Computed values

* ScGa2AlO6 (space group C2/c), (001) surface, 5.2 Å film: r²SCAN electron affinity χ 3.99 eV
* Sc$_2$Zr$_2$O$_7$ (010) surface (space group C2/m), 4.4 Å film: GGA-PBEsol electron affinity χ 2.56 eV